PBEsol on HSE06 geometries gives a complex of Fe substituting for Ga and S substituting for N (Fe_Ga–S_N) in wurtzite GaN (space group P63mc) (charge 0, spin 2, about Cs symmetry, nucleus: Ga with 4 N at 1.91 to 1.97 Å, 3.23 Å from the atom with the most spin, mean of 2 alike) (remark: the isotropic part lacks core polarization) an isotropic hyperfine parameter a(⁶⁹Ga) of 15.3 MHz and an axial hyperfine coupling constant b of ⁶⁹Ga (with A∥ = a + 2b) of 0.99 MHz.
HSE predicts that Be on Ga's site next to a vacancy of O in β-Ga2O3 (space group C2/m) (charge 0, spin 1/2, on the Ga site with 4 O at a mean 1.84 Å and the O site with 3 Ga at a mean 1.91 Å, about Cs symmetry, nucleus: Ga with 5 O at 1.93 to 2.07 Å, with the most spin, mean of 2 alike) (remark: this charge is never the stable one; the isotropic part lacks core polarization) has an isotropic hyperfine parameter a(⁶⁹Ga) of 1204 MHz and an axial hyperfine coupling constant b of ⁶⁹Ga (with A∥ = a + 2b) of 32.9 MHz.